We ran r2SCAN on Li at the Hf position in baddeleyite-type HfO$_2$ (net charge -1 e) and found that its Bader charge of Hf (one atom 3.7 Å from the defect's centre) is 2.61 e. When a defect pair of a Si monovacancy and a H interstitial defect in HfSiO$_4$ (I4$_1$/amd) (net charge -3 e) is calculated with r2SCAN, the Bader charge of Hf (one atom 3.2 Å from the defect's centre) is 2.71 e, the Bader charge of O (mean over 3 atoms 3.2 Å from the defect's centre) is -1.48 e, the Bader charge of O (mean over 2 atoms 3.3 Å from the defect's centre) is -1.48 e, the Bader charge of Si (one atom 3.4 Å from the defect's centre) is 3.19 e, the Bader charge of O (one atom 3.4 Å from the defect's centre) is -1.49 e and the Bader charge of Hf (mean over 2 atoms 3.6 Å from the defect's centre) is 2.66 e. When C at the O position in HfZrO$_4$ (Pc) (polar orthorhombic phase, Hf and Zr in alternate (001) planes, charge -2, on the O site with 2 Hf at 2.12 to 2.24 Å and 2 Zr at 2.15 to 2.26 Å, atom: Hf with 6 O at 2.07 to 2.27 Å and 1 C at 2.09 Å, 2.1 Å from the defect) is calculated with r2SCAN, the Bader charge of Hf (ground state) is 2.51 e and the change in the Bader charge of Hf (from the perfect crystal) is -0.15 e. We ran r2SCAN on r2SCAN+rVV10 geometries on a Hf atom (in Cl3Hf; bonded to 3 Cl, and to 4 W of the surface) of the adsorbed product of the step HfCl4 → HfCl3* + Cl* on bare W(110) (coverage 0.88 per nm²) (remark: the product may have lower forms) and found that its Bader charge of Hf (ground state) is 1.81 e, its Bader charge of Hf (with the core hole, counting its charge) is 1.35 e and its adsorbate's gain of Bader electrons with the core hole (which overstates the charge transfer) is 1.29. We ran r2SCAN on substitutional hafnium on an tungsten site in a-W$_2$N (averaged over sites) (remark: a learned potential made the glass) and found that its Bader charge of Hf is 1.40 e, its Bader volume of Hf is 12.9 Å³, its magnetic moment of Hf is 0.0 μB and its distance from Hf to its nearest atom is 2.39 Å. We ran r2SCAN on a Hf atom (bonded to 7 O at 2.01 to 2.23 Å; 3.4 Å from the defect's centre; 3.7 Å into the monoclinic HfO2(010) from the electrode's outer plane) at La on Hf's site (3.0 Å into the monoclinic HfO2(010) from the electrode's outer plane) in a stack of monoclinic HfO2(010) between TiN(001) electrodes with 7.5 more O per nm² (remark: one small model of the interface; includes a wider rearrangement of the stack) and found that its Bader charge of Hf (ground state) is 2.69 e and its gain of electrons on the atom with a core hole (in the bands within about 1 eV of the Fermi level) is 0.06. When one Hf atom on free-standing pristine monolayer 1H-MoS2 (where it lands) is calculated with r2SCAN+rVV10, the Bader charge of Hf is 1.22 e, the Hirshfeld moment of Hf is 1.80 μB, the net spin moment is 4 μB, the shortest Hf-S distance is 2.41 Å and the shortest Hf-Mo distance is 3.18 Å. We ran r2SCAN on r2SCAN+rVV10 geometries on a Hf atom (in a molecule with no bond to the surface; bonded to O and 11 C) of intact adsorbed Hf(MeCp)2Me(OMe) on a-SiO$_2$ (4.1 Si-CH$_3$/nm²) (adsorption density 0.69 nm⁻²) (remark: one small patch, and a learned potential made the glass) and found that its Bader charge of Hf (ground state) is 2.21 e, its Bader charge of Hf (with the core hole, counting its charge) is 2.12 e and its adsorbate's gain of Bader electrons with the core hole (which overstates the charge transfer) is 0.04.